{"compound": "CuAgAl2S2Te2", "space_group": "C2", "system": "P1 order with 50% unlike pairs", "method": "OFR2", "me* [m0]": 0.19}
{"compound": "CI4", "space_group": "#36", "method": "HSE06+D3", "me* [m0]": 1.69}
{"compound": "RbMgCuTe2", "space_group": "#119", "system": "+2% uniaxial strain along [110]", "method": "HSE06", "me* [m0]": 0.19}
{"compound": "MgCdZn2Te4", "space_group": "#38", "method": "r²SCAN", "me* [m0]": 0.12}
{"compound": "RbAuF6", "space_group": "#148", "method": "rSCAN", "remark": "doubtful", "me* [m0]": 4.59}
{"compound": "C16H30Si2", "space_group": "#2", "system": "at 1.5 GPa", "method": "TASK", "remark": "doubtful", "me* [m0]": 7.12}
{"compound": "LiSr2AuO4", "space_group": "#123", "system": "-1% biaxial strain in the (001) plane", "method": "mBJ", "me* [m0]": 1.40}
{"compound": "In2B3N5", "space_group": "#119", "system": "at 2 GPa", "method": "TASK", "me* [m0]": 0.25}
{"compound": "MgCdZn4S6", "space_group": "#156", "method": "GGA-PBEsol", "me* [m0]": 0.18}
{"compound": "KAlTe2", "space_group": "#84", "system": "+3% biaxial strain in the (001) plane", "method": "GGA-PBEsol", "me* [m0]": 0.74}
{"compound": "Ga4TeS3", "space_group": "#6", "system": "+3.38% shear strain between [100] and [010]", "method": "HSE06+D3", "me* [m0]": 0.23}
{"compound": "MgCd2HgSe4", "space_group": "#156", "method": "GGA-PBEsol", "remark": "doubtful: the gap is so narrow that the bands may be inverted", "me* [m0]": 0.04}
{"compound": "SiCl2F3I", "space_group": "#64", "method": "r2SCAN+D3(BJ)", "me* [m0]": 1.74}
{"compound": "LiCuZnHfS4", "space_group": "#16", "method": "HLE16", "me* [m0]": 0.75}
{"compound": "GeSe2", "space_group": "P3121", "method": "HLE17", "me* [m0]": 0.83}
{"compound": "C4H3RuO4P", "space_group": "Cc", "method": "r2SCAN+D3(BJ)", "remark": "doubtful", "me* [m0]": 4.39}
{"compound": "Na2LaSbTe3S", "space_group": "#6", "method": "HSE06", "remark": "doubtful", "me* [m0]": 0.26}
{"compound": "scheelite LuVO4", "method": "GGA-PBEsol", "me* [m0]": 2.04}
{"compound": "C11H24Cl6Ga2Te2", "space_group": "#2", "method": "r2SCAN+D4", "me* [m0]": 2.27}
{"compound": "Mg2Nb2O7", "space_group": "#12", "method": "GGA-PBEsol", "me* [m0]": 1.86}
{"compound": "Sr2Bi2O2Se3", "space_group": "#12", "system": "-3% biaxial strain in the (001) plane", "method": "r²SCAN", "me* [m0]": 0.43}
{"compound": "CdS", "space_group": "#160", "system": "at 1.5 GPa", "method": "HSE06", "me* [m0]": 0.17, "measured": "CdS (P63mc) at ambient pressure: electron mass = 0.2 m_e (300 K)"}
{"compound": "15R-SiC", "space_group": "R3m", "system": "+0.8% uniaxial strain along [1-100]", "method": "mBJ", "me* [m0]": 0.39, "measured": "unstrained SiC (15R, R3m): electron mass = 1 m_e"}
{"compound": "GaSiP", "space_group": "#160", "method": "BLYP", "me* [m0]": 0.12}